Ba2Cu2O3 (space group C2/m, no. 12), (100) facet, outermost layer O, subsurface Ba, from the bulk band edges
functional: r²SCAN
electron affinity: 1.36 eV